crystal, space group, case, functional, result, expt.
CoNiTe₃, C2/m, -, r2SCAN+rVV10, net magnetic moment μ 0.00 μB/atom, -
AlAsO4, P3121, -, r²SCAN, ΔEf -2.17 eV per atom, formation enthalpy = -1431.1 kJ/mol (298.15 K)
ScAg₂Cl₇, P-1, -, r2SCAN+rVV10, calculated band gap 0.46 eV, -
Mn₃MgTe₆, P-31c, (0001) surface, r²SCAN, work function Φ 4.58 eV, -